Simulation summary

At the RPBE//r²SCAN+rVV10 level, the reaction H2O(g) → O(surface) + H2(g) on 4H-SiC(000-1), with one H on each top C atom, after adsorbing 24.4 O per nm² (0.98 nm² cell) (remark: r2SCAN+rVV10 missed its lab check on metals; a rebuilt layer, which a real surface needn't reach; on the hexagonally stacked one of this polytype's two terraces) shows an average reaction energy from zero to this coverage of -0.48 eV.

At the RPBE//r²SCAN+rVV10 level, the reaction 1/2 H2(g) → H(surface) on initially clean GaAs(110) after adsorption of 3.0 H atoms per nm² (A = 1.35 nm² per surface cell) (remark: r2SCAN+rVV10 missed its lab check on metals) shows an average reaction energy from zero to this coverage of 0.06 eV and an average ΔE of reaction over the coverage range from 1.5 per nm² to the present coverage of 0.03 eV.

At the r²SCAN+rVV10 level, the reaction O(g) → O(surface) on initially bare Ag(100), after adsorbing 0.8 O per nm² (1.33 nm² cell) (remark: this method missed its lab check) shows an average reaction energy from zero to this coverage of -3.85 eV.

According to RPBE//r²SCAN+rVV10, the reaction 1/2 O2(g) → O(surface) on pristine CoSi2(111) slab with Si-Co-Si trilayer termination after O adsorption at 12.8 per nm² (A = 1.10 nm² per surface cell) (remark: not checked against measurements; a rebuilt layer, which a real surface needn't reach) has an average reaction energy from zero to this coverage of -3.52 eV and an average ΔE of reaction over the coverage range from 8.2 per nm² to the present coverage of -4.06 eV.

At the r²SCAN+rVV10 level, the reaction 1/2 Cl2(g) → Cl(surface) on ruthenium (10-10) surface, bare before adsorption, with 13.1 × 10¹⁴ Cl atoms/cm² adsorbed (A = 0.92 nm² per surface cell) (remark: this method missed its lab check; a rebuilt layer, which a real surface needn't reach; r2SCAN+rVV10's magnetism here may be an artefact) shows an average reaction energy from zero to this coverage of -1.92 eV and an average ΔE of reaction over the coverage range from 8.7 per nm² to the present coverage of -0.57 eV.

According to r²SCAN+rVV10, the reaction 1/2 Cl2(g) → Cl(surface) on Si(111)(2×2) + 15.6 Cl/nm², adsorbed on the bare adatom–rest-atom surface (A = 1.53 nm² per surface cell) (remark: this method missed its lab check on metals; a rebuilt layer, which a real surface needn't reach) has an average reaction energy from zero to this coverage of -2.05 eV and an average ΔE of reaction over the coverage range from 11.7 per nm² to the present coverage of -1.07 eV.

At the HSE06//r²SCAN+rVV10 level, the reaction H(surface) + 1/2 Br2(g) → Br(surface) + 1/2 H2(g) on Ge(110), with one H on each top Ge atom, after replacing 0.7 H per nm² by Br (1.36 nm² cell) (remark: r2SCAN+rVV10 missed its lab check on metals) shows an average reaction energy from zero to this coverage of -1.22 eV.

At the r²SCAN+rVV10 level, the reaction HCl(g) → Cl(surface) + 1/2 H2(g) on initially bare ZrN(100), after adsorbing 2.4 Cl per nm² (0.84 nm² cell) (remark: not checked against measurements) shows an average reaction energy from zero to this coverage of -2.48 eV.

According to (RPA+rSE)@PBEsol//r²SCAN+rVV10, the reaction HCl(g) → HCl(surface, split or whole) on HCl-covered Cu2O(111) (9.7 HCl/nm², initially bare) (A = 1.24 nm² per surface cell) (remark: not checked against measurements; a rebuilt layer, which a real surface needn't reach) has an average reaction energy from zero to this coverage of -1.37 eV.

According to rev-vdW-DF2//r²SCAN+rVV10, the reaction O(surface) + 2 HBr(g) → 2 Br(surface) + H2O(g) on initially clean bixbyite Y2O3(111) with 4.6 O atoms per nm² each replaced by 2 Br (A = 1.94 nm² per surface cell) (remark: not checked against measurements; a rebuilt layer, which a real surface needn't reach) has an average reaction energy from zero to this coverage of -2.26 eV and an average ΔE of reaction over the coverage range from 3.1 per nm² to the present coverage of -1.08 eV.

At the rev-vdW-DF2//r²SCAN+rVV10 level, the reaction 1/2 H2(g) → H(surface) on initially clean GaN(10-10) after adsorption of 12.2 H atoms per nm² (A = 0.99 nm² per surface cell) (remark: not checked against measurements) shows an average reaction energy from zero to this coverage of -0.86 eV and an average ΔE of reaction over the coverage range from 8.1 per nm² to the present coverage of -0.80 eV.

According to r²SCAN+rVV10, the reaction O(g) → O(surface) on initially bare Au(111), after adsorbing 10.3 O per nm² (0.87 nm² cell) (remark: this method missed its lab check; a rebuilt layer, which a real surface needn't reach) has an average reaction energy from zero to this coverage of -3.01 eV.